compound  case  method  remark  result
the gas-phase dissociative ionization e⁻ + (SiMe2OMe)2O → CH3OSi(CH3)2OSi(CH3)2OCH2 + H⁺ + 2 e⁻  parent molecule: 1,3-dimethoxytetramethyldisiloxane  B2GP-PLYP-D3(BJ)//ωB97X-D3(BJ)  not checked against measurements  thermochemical reaction threshold ΔE(0 K) 17.56 eV
gas-phase dissociation Si(nBu)F3 → Si(nBu)F2 + F  -  B2GP-PLYP-D3(BJ)//ωB97X-D3(BJ)  not checked against measurements  D_0 6.99 eV